Compound & Symmetry & System & Method & Remark & Result & experimental value \\
\hline
Mn2Na14O9 & P-3, trigonal & As(O) (site 3 of 3), site fraction 1/9 & r²SCAN & - & total magnetic moment per cell 9 Bohr magnetons; maximum local spin moment 3.997 Bohr magnetons & - \\
ordered Hf0.75Zr0.25O2 & Amm2, orthorhombic & neutral V(O) (site 6 of 6), 24-site supercell, all Δμ = 0 relative to the elemental phases & SevenNet-l3i5 (machine-learned potential) & - & formation enthalpy 6.33 eV & - \\
layered LCO & R-3m, rhombohedral & Cd(Li), site fraction 1/7 & PBEsol & - & theoretical HOMO-LUMO energy gap ΔEHL 0.000 eV & - \\
L12 Ag3In & Pm-3m & neutral H interstitial, 32-atom cell, In-rich & PBEsol & doubtful: it includes the strain energy of another functional's geometry & formation enthalpy 0.74 eV & - \\
GaAlN2 & P3m1 & (11-20) surface, 6.3 Å film & HSE06@PBE & - & theoretical band-gap energy 3.52 eV & - \\
Sb4Se3STe2 & Pm, monoclinic & - & HSE06 & doubtful: it includes the strain energy of another functional's geometry & mixing energy relative to Sb2Se2Te and Sb2S2Te in the R-3m structure -1.314 meV per atom & - \\
silicon dioxide (SiO2) & C222_1, orthorhombic & (110) surface, 13.1 Å slab & PBEsol & - & surface formation energy 1.69 J m⁻² & SiO2 (phase not stated): mean surface energy 0.307 J/m² (silica) \\
NbTaLiNaS6 & R3, rhombohedral & - & MACE-MPA-0 (machine-learned potential) & - & elastic stiffness c11 60.77 GPa; elastic stiffness c12 37.16 GPa; elastic stiffness c13 28.17 GPa; elastic stiffness c33 71.93 GPa; elastic stiffness c44 -10.01 GPa; max. Γ phonon freq. (computed cell) 438.8 cm-1 & - \\
In2H2ClF3 & Fmmm & - & PBE & - & mean atomic volume 18.5 Å³ per atom & - \\
Zn2SeO & Cmmm, orthorhombic & - & SevenNet-l3i5 (machine-learned potential) & - & transverse sound velocity vt of the polycrystalline aggregate 2.056 km/s; Debye temperature (elastic) 262.0 K & - \\
ZrZn3 & P63/mmc & - & MACE-MPA-0 (machine-learned potential) & doubtful: the cell and its end members may not have kept one structure & enthalpy of mixing ΔH_mix with respect to pure P63/mmc zirconium and P63/mmc zinc -288.7 meV per atom & - \\
MgZn2O3 & Cmc21 & N substituting for O (site 2 of 3), 16.7% N & PBE & doubtful: the moment doesn't fit the electron count, so bands are partly filled on this k-mesh & total magnetic moment per cell 0.714 Bohr magnetons; maximum local spin moment 0.336 Bohr magnetons & - \\